DFT results

hafnon (HfSiO4), Sc substitutional on Si; DFT-r2SCAN (remark: the spin is unsure; this charge state isn't settled); local magnetic moment on the Sc atom in charge state +2, within its PAW sphere: -0.01 Bohr magnetons